First-principles data

Calculations on a Si atom (in ClH2Si; bonded to 2 H and Cl, and to O of the surface) of reacted SiH2Cl2 (split into ClH2Si (on O) and Cl (on Al)) on hydroxylated (11̄02)-oriented α-Al₂O₃ slab with 4.1 singly coordinated and 4.1 bridging OH groups per nm² (surface concentration Γ = 0.82 nm⁻²) with r2SCAN on r2SCAN+rVV10 geometries (remark: other products may be lower) yield a Bader charge of Si (ground state) of 2.84 e, a Bader charge of Si (with the core hole, counting its charge) of 2.25 e and an adsorbate's gain of Bader electrons with the core hole (which overstates the charge transfer) of 0.26. With HSE06 on r2SCAN geometries, we obtain for an O atom (bonded to 1 Ga and 3 Zn; to 1 Ga and 2 Zn without the defect; 3.71 Å from the defect) at interstitial H (charge +1; as a hydroxyl; nearest metals Ga at 2.4 Å, Ga at 2.4 Å, Zn at 2.4 Å, Ga at 2.8 Å and Zn at 3.1 Å) in In-Ga-Zn oxide (amorphous, 1:4:1 metal atomic ratio) (remark: such values missed their lab check; a learned potential made the glass) a quadrupole coupling C_Q of ¹⁷O of -2.39 MHz. With r2SCAN+rVV10//rev-vdW-DF2, we obtain for MoCp2Cl2 adsorbed on Mo(110) precovered with 1.7 (Cp) per nm² (1.75 nm² surface supercell) (remark: the same calculation in rev-vdW-DF2 missed its lab check on clean surfaces; an adsorbed state may be short-lived; it may split as it lands) a change in adsorption energy from the clean surface (positive if weaker) of 0.55 eV. With ωB97M-V//r2SCAN+rVV10, we obtain for the ligand transfer F* + SiCl4 → Cl* + SiFCl3, which hands Cl to a top Sc atom (originally bonded to 5 F) on fivefold site on the (100) surface of ScF₃ (surface unit cell of 1.62 nm²) (remark: not checked against measurements) an adsorption energy before reaction (negative if bound) of -0.67 eV, a reaction energy (from the separated reactants to the separated products) of -0.54 eV, a reaction energy (from the separated reactants to the adsorbed products, before desorption) of -0.88 eV and a desorption energy of the gaseous product of 0.34 eV. Calculations on the gas-phase dissociative electron attachment e⁻ + HfF4(PMe3) → HfF3(PMe3)⁻ (as loosely held pieces) + F with PBE0-D3(BJ)//ωB97X-D3(BJ) (remark: not checked against measurements) yield a thermochemical threshold energy at 0 K of 6.34 eV. Calculations on Sn on Hf's site next to W on Hf's site in monoclinic HfO2 [P21/c] (charge -1, spin 1/2, about C1 symmetry, nucleus: O with 3 Hf at 2.09 to 2.20 Å and 1 Sn at 2.39 Å, 4.11 Å from the atom with the most spin) with HSE06 (remark: this charge is never the stable one; may be spin-contaminated) yield an isotropic ¹⁷O hyperfine coupling a of 56.3 MHz, an axial ¹⁷O hyperfine coupling b (A∥ = a + 2b) of 5.49 MHz, a quadrupole coupling eQVzz/h of ¹⁷O of -1.13 MHz, a field-gradient asymmetry η of 0.24, a net spin on the atom (in its Voronoi cell) of -0.051 electrons and a net s spin on the atom (in its PAW sphere) of -0.006 electrons. With DD-PBE0 on HSE06 geometries, we obtain for a F atom occupying an O lattice site neighboring a Ge atom occupying a La lattice site in hexagonal lanthanum(III) oxide (charge -1, spin 1/2, on the O site with 4 La at a mean 2.39 Å, about C1 symmetry, nucleus: O with 3 La at 2.25 to 2.34 Å, 2.65 Å from the atom with the most spin) (remark: this charge is never the stable one) an isotropic ¹⁷O hyperfine coupling a of -9.39 MHz, an axial ¹⁷O hyperfine coupling b (A∥ = a + 2b) of -6.12 MHz, a quadrupole coupling eQVzz/h of ¹⁷O of -1.31 MHz and a net spin on the atom (in its Voronoi cell) of 0.052 electrons. Calculations on Mn on C's site in 4H-SiC [P63mc] (4H polytype, quasi-cubic (k) C site, charge +1, 2 unpaired electrons, Mn relaxed off the site, like an interstitial beside a vacancy, no free-carrier scattering, 1e20 defects/cm³, averaged over directions) with r2SCAN + T-matrix and Boltzmann transport (remark: this method missed its lab check on dopants that give free carriers; the defect's scattering is probably a little low; leaves out scattering by the defect's spin or reorientation) yield a lattice thermal conductivity at 200 K of 279 W/(m K), a lattice thermal conductivity at 400 K of 119 W/(m K) and a lattice thermal conductivity at 600 K of 81.7 W/(m K). With PBEsol, we obtain for In at the (11-22)[1-100] symmetric tilt grain boundary in hcp Ru (one solute atom per 0.95 nm²) (remark: only its sign in r2SCAN was checked against measurements) a Rice-Wang change in the work of separation per solute atom (negative if embrittling) (solute at its most stable site on either fracture surface) of -2.23 eV. With LC-ωPBE-D3(BJ)/SMD//B3LYP-D4, we obtain for the reaction of Sn(OH)₃(OSnF₂(OH)) with H₂O₂ in water to yield SnF₂(OH)(OOH) and Sn(OH)₄ (undissociated solutes at 1 mol L⁻¹ in pure water, no explicit solvent molecules) (remark: checked against only a few measurements) a Gibbs energy of reaction at 25 °C of 17.7 kJ/mol. Calculations on a N atom occupying a Se lattice site neighboring a Nb atom occupying a W lattice site in 2H-tungsten(IV) selenide (2H polytype, at the measured lattice, charge -1, Cs symmetry, atom: the defect's N, with 2 W and 1 Nb as neighbours) with r2SCAN yield an on-site force constant (stiffest axis, with all other atoms held) of 17.4 eV/Å², an on-site force constant (middle axis, with all other atoms held) of 15.9 eV/Å² and an on-site force constant (softest axis, with all other atoms held) of 15.3 eV/Å². With LAK on r2SCAN geometries, we obtain for Ge-doped AlAs (F-43m, 6.25% of As sites substituted, 1.4×10²¹ cm⁻³) (periodic charge-neutral doping, pristine r2SCAN lattice constants, SOC not included) (remark: not checked against measurements) a shift on doping of the lowest level into which the conduction band edge splits of 0.068 eV, a spectral weight of the lowest level into which the conduction band edge splits of 66 %, a shift on doping of the second-lowest level into which the conduction band edge splits of 0.108 eV and a spectral weight of the second-lowest level into which the conduction band edge splits of 33 %.